DFT results

r2SCAN-L predicts that a neutral scandium monovacancy in LaScPd₆ [#123] (32 atoms per supercell) has a density of states within about 0.4 eV of the Fermi energy of 0.655 states/eV per atom. vdW-DF gives Mo₃P [#121] a density of states within about 0.4 eV of the Fermi energy of 0.719 states/eV per atom. optB86b-vdW predicts that a lead-for-aluminum substitution (8-fold site) in RhCo₂NiAl₄ [#166] (x_Pb = 25%) has a density of states within about 0.4 eV of the Fermi energy of 0.610 states/eV per atom, a total magnetization of the cell of 0.001 μB and a maximum local spin moment of 0.000 μB. MS-PBEl predicts that a neutral nitrogen monovacancy (site 2 of 2) in Zr₃Mo₃N₄ [#155] (40 atoms per supercell) has a density of states within about 0.4 eV of the Fermi energy of 0.487 states/eV per atom.